Simulation summary

pristine (111) facet of Cu, ordered monolayer of the thiol C6H5F9S (R-SH → RS* + ½ H2, R = 1H,1H,2H,2H-perfluorohexyl), packing density 3.04 molecules/nm², 1 per supercell
functional: optB88-vdW on rev-vdW-DF2 geometries
remark: not checked against measurements; noisy by about 0.05 eV
substrate workfunction (WF) before SAM deposition: 5.07 eV